- orthorhombic Ni4Fe (Cmmm), (151) face: DFT (r2SCAN) surface energy 2.24 J/m2
- monoclinic HgAg2GeSe2S2 (C2), (20-1) face: r²SCAN+rVV10 (remark: perhaps lowered by a distortion) surface energy 0.45 J/m2
- MnAl5 (P-62m), (11-20) surface: DFT (r2SCAN) surface energy 1.08 J/m2
- trigonal AlAgS2 (P3m1), (10-11) face: DFT (r2SCAN) (remark: may be polar) surface energy 0.48 J/m2
- Pd3Se4 (Fd-3m), (100) surface: r²SCAN+rVV10 surface energy 0.76 J/m2
- triclinic Ti5ZrMg4O16 (P1), (110) face: DFT (r2SCAN) surface energy 1.28 J/m2
- tetragonal Cu8Si (I4/mmm), (301) face: DFT (r2SCAN) surface energy 1.46 J/m2
- tetragonal In16Cd7ReGe8As32 (I-42m), (112) face: r²SCAN+rVV10 surface energy 0.79 J/m2
- InAl2Sb3 (Cc), (101) surface: r²SCAN+rVV10 surface energy 0.69 J/m2
- orthorhombic AgNi2La2 (Immm), (011) face, no spin: r²SCAN+rVV10 surface energy 1.13 J/m2
- Ga24GeSi5O48 (P2/m), (10-1) surface: DFT (r2SCAN) surface energy 0.92 J/m2
- monoclinic ZnCu2SiSeS3 (Cm), (001) face: DFT (r2SCAN) (remark: may be polar) surface energy 1.17 J/m2
- orthorhombic ZrAlLiO4 (Imma), (001) face: DFT (r2SCAN) surface energy 1.11 J/m2
- CrB-type AlHf (Cmcm), (130) face: DFT (r2SCAN) surface energy 2.03 J/m2
- AgGe15Te8Se8 (P1), (100) surface: DFT (r2SCAN) surface energy 0.27 J/m2
- tetragonal Zr3Ge (P42/n), (101) face: DFT (r2SCAN) surface energy 1.82 J/m2